Calculated properties

low quartz (silicon(IV) oxide), Sc dopant on a Si site, charge 0, spin 1/2, about C1 symmetry, nucleus: Si with 4 O at 1.59 to 1.63 Å, 4.18 Å from the atom with the most spin; r2SCAN on HSE06 geometries (remark: HSE06, which gave the structure, may spread the hole too far); spin density integrated over the atom's Voronoi cell: -0.001 electrons
low-density a-InGaZnO₄ model with ρ = 5.24 g·cm⁻³, O atom (bonded to 1 In, 1 Ga and 2 Zn at 1.88 to 2.48 Å), defect-free, melt-quenched sample 6; r2SCAN with semicore states (remark: such values missed their lab check; a learned potential made the glass; the sign means little, as η is near 1); ¹⁷O quadrupolar coupling constant C_Q: 3.57 MHz
amorphous HfO2 with 6.7 OH per nm², BCl3 adsorbed, 1.19 nm² cell; r2SCAN+rVV10 (remark: includes a surface proton's move; one patch of a glass that a learned potential made); difference in cell dipole moment, after minus before adsorption (positive if its positive end points outward): -0.44 e Å; zero-point energy (ZPE) contribution to the adsorption energy: 0.03 eV; ΔS_ads^harm at 250 °C, 1 bar: -177 J/(mol K)
Cu₂O(100) with a bridging OH density of 5.6 nm⁻², as a model of the native oxide on Cu, reaction O-H* + MoCl5 → O-MoCl4* + HCl at a full inhibitor layer of (dimethylamino)trimethylsilane (bound by SiMe3(NMe2) + H* → SiC3H9* + C2H7N; 2.8 per nm²), in-plane cell area 1.43 nm², pressure of the gas 10 Pa; transition-state theory on optB88-vdW//r2SCAN+rVV10 (remark: not checked against measurements; an unconfirmed saddle; its electronic state is in doubt; the adsorbed precursor is ionized, so this holds only at about one per cell; with estimated vibrations); log10 of net reaction events per site per second at 250 °C, disregarding competing reactions: -13.4; log10 of net reaction events per site per second at 400 °C, disregarding competing reactions: -10.4; log10 of net reaction events per site per second at 550 °C, disregarding competing reactions: -8.5
Be + K system (two neutral atoms in free space), pair energy minus the sum of the isolated-atom energies, lowest state found; scalar-relativistic ωB97M-V (remark: not checked against measurements); potential energy of interaction with the atoms 1.3 Å apart: 10.77 eV; potential energy of interaction with the atoms 1.4 Å apart: 8.208 eV; potential energy of interaction with the atoms 1.5 Å apart: 6.479 eV; potential energy of interaction with the atoms 1.6 Å apart: 5.234 eV; potential energy of interaction with the atoms 1.8 Å apart: 3.478 eV; potential energy of interaction with the atoms 2 Å apart: 2.250 eV
Ti2CN (I41/amd), interstitial H, most stable site, H next to 1 C, H taken from H2 gas; RPBE on rescaled r2SCAN geometries (remark: not checked against measurements); heat of solution without zero-point correction: 1.66 eV; zero-point-corrected dissolution energy (zero-point term from r²SCAN): 1.84 eV
interstitial H at the Σ5 (210)[001] symmetric tilt grain boundary in fluorite NiSi₂, 1 solute atom per 1.30 nm²; RPBE (remark: not checked against measurements; the cut leaves faces that lie above the crystal's plain ones); change in Griffith work of interfacial separation per solute atom (Rice-Wang, negative if embrittling), solute kept at the site where cleavage finds it: -0.36 eV
a-In–Ga–Zn–O with cation ratio In:Ga:Zn = 4:2:3, Ga atom (bonded to 4 O at 1.79 to 1.89 Å), defect-free, melt-quenched sample 6; r²SCAN (remark: such values missed their lab check; a learned potential made the glass); ⁷¹Ga quadrupole coupling C_Q (eQV_zz/h): 16.4 MHz; asymmetry parameter η of the electric field gradient tensor: 0.52
gaseous Zr(iPr)Cl3, name: trichloro(isopropyl)zirconium; binary-encounter-Bethe (BEB) theory on Hartree-Fock orbitals with an ωB97M-V threshold (remark: not checked against measurements; Hartree-Fock's electronic state may differ from DFT's); maximum total ionisation cross section by electron impact: 20.6 Å²; position of the maximum in the electron ionisation cross-section: 74 eV
the second transition state in the aqueous cleavage of the Si-Ge bond of Si(OH)3-GeH3 (a cluster model of SiGe) by HF2⁻, 3 further explicit waters, etchant at 1 mol/L, associative path; at this point: Si-Ge breaks and H transfer; B3LYP-D4/C-PCM; length of the Si–Ge bond to the leaving group: 3.074 Å; imag. freq. (abs. value): 110 1/cm
aqueous reaction between the F⁻ anion and Si(OH)₃-CH₂SiH₃ (a cluster analogue of SiC or SiCO) that breaks the Si–C linkage, 4 extra explicit H2O, [etchant] = 1 M, associative pathway; LC-ωPBE-D3(BJ)/SMD//B3LYP-D4 (remark: this method missed its lab check; the change with temperature is unreliable); base-10 logarithm of the per-bond Eyring rate in s⁻¹ at 80 °C and an etchant concentration of 1 mol L⁻¹: -11.8
bare copper(111), reaction [C4H9S]* + SiH3(NiPr2) → NiPr2* + [C4H9S]SiH3 (SiH3(NiPr2) = (diisopropylamino)silane) at a full inhibitor layer of butanethiol (bound by BuSH → C4H9S* + ½ H2; 6.1 per nm²), less one molecule per cell,, in-plane cell area 1.48 nm², pressure of the gas 10 Pa; transition-state theory on rev-vdW-DF2//r2SCAN+rVV10 (remark: not checked against measurements; a surface atom is drawn up, over an unknown barrier; from a constrained structure, not a true saddle; with estimated vibrations); log10 of the rate constant from the adsorbed state in s⁻¹ at 250 °C: -20.5
Si(100)-2×1:H, with a single H on every dimer atom, TiBr4 adsorbed, in-plane cell area 1.18 nm², pressure of the gas 10 Pa; transition-state theory on optB88-vdW//r2SCAN+rVV10 (remark: not checked against measurements); log10 θ_mol,eq (fractional, non-reactive) at 250 °C: -8.6
tetragonal (P42/nmc) Hf0.5Zr0.5O2 with Gd on 12.5% of the cation sites and Ta on 12.5% of the cation sites, stress-free, one quasi-random Hf12Zr12Gd4Ta4O64 cell; GGA-PBEsol (remark: not checked against measurements); shortest edge length of the pseudo-cubic unit cell: 5.100 Å; intermediate pseudocubic lattice parameter: 5.111 Å; maximum pseudocubic lattice parameter: 5.179 Å
indium-doped zinc blende Al₀.₆₇Sc₀.₃₃N, 16.7 at.% on the cation sublattice, σ = 0, single SQS configuration, Al₂₄Sc₁₆In₈N₄₈; r²SCAN (remark: not checked against measurements); cell length a: 4.638 Å
Si₃N₄/GaN stack with interfaces on the polar GaN faces, Si atom (bonded to 3 N at 1.75 to 1.77 Å and 1 Si at 2.42 Å; 1.8 Å from the defect's centre; 2.2 Å into the amorphous Si3N4 from the interface at the Ga face (0001) of GaN) at an N vacancy (charge -1; 1.5 Å into the amorphous Si3N4 from the interface at the Ga face (0001) of GaN) in a stack; PBEsol ΔSCF on HSE06 geometries (remark: atoms' shifts narrowly missed their lab check; one small model of the interface; a bond of the stack has broken; the frozen core made Si's shifts 12% too large in test molecules); EB(Si 2p, with defect) − EB(Si 2p, same atom without defect): -1.22 eV; initial-state part of the defect-induced Si 2p BE shift (same atom, with vs. without the defect): -0.94 eV; core-hole screening contribution to the Si 2p shift with respect to the same atom in the absence of the defect: -0.28 eV